First-principles data

Formula & System & Functional & Index of refraction at λ = 580 nm (if hν is below the direct bandgap) & Δn at 580 nm (for hν < direct E$_{g}$) \\
\hline
mullite-type Bi$_{2}$Ga$_{4}$O$_{9}$ & gap: own, wavelength: 580, thickness: 500 & r2SCAN with independent particles and r2SCANh's gap, at 580 nm & 2.076 & 0.030 \\